DFT results

Formula	Space group	System	Theory	Remark	Highest Γ-point phonon frequency [cm⁻¹]
C	-	two-dimensional (2D) nanosheet	DFT-PBEsol	without LO-TO splitting	1578
MgGeN2	R3m, #160	-	DFT (r2SCAN)	without LO-TO splitting	837
Al2GaInN4	P-42m, #111	-	DFT-PBEsol	without LO-TO splitting	667
ordered Ga0.5Sc0.5N	P3m1, #156	-	DFT-PBEsol	without LO-TO splitting	618
ordered Sn0.5Ge0.25Si0.25	P-4m2, #115	under 3 GPa	DFT (LDA)	without LO-TO splitting	366
SbI3	-	two-dimensional (2D) nanosheet, isotropic in-plane strain of +1.6%	DFT (r2SCAN)	without LO-TO splitting	174
ordered Cd0.5Zn0.5Te	Pmc21, #26	-	PET-MAD-S 1.6 (machine-learned potential)	without LO-TO splitting	179
FeTeS	Pmn21	+2.25% shear strain between [001] and [100]	DFT-PBEsol	without LO-TO splitting	363
Pb2HfRuO6	P4/mmm	-	DFT-PBEsol	doubtful; without LO-TO splitting	738
VAlO4	I-4m2, #119	-	DFT-PBE	without LO-TO splitting	714
L12 PtCu3	-	-	DFT-PBE	without LO-TO splitting	223
MnAu	Pm-3m	-	DFT (LDA)	not the ground state; without LO-TO splitting	189
ordered In0.75Ga0.25	Cmmm, #65	under 3 GPa	PET-OMat-S (machine-learned potential)	without LO-TO splitting	136
Al2Mg	Fd-3m, #227	(001) biaxial strain, ε = +0.75%	MEAM (force field)	without LO-TO splitting	408
TiW	Pm-3m	-1.2% uniaxial strain along [111]	SevenNet-0 (machine-learned potential)	without LO-TO splitting	170
ordered Sc0.75In0.25N	Pm-3m, #221	under 5 GPa	MACE-MPA-0 (machine-learned potential)	without LO-TO splitting	511